Be2Am2SiO7 (P-421m)
functional: r²SCAN
energy above the ground-state hull: 4 meV/atom
cohesive energy: 6.20 eV/atom
mass per unit volume: 7.91 g/cc
formation enthalpy with spin-orbit coupling: -3.167 eV/atom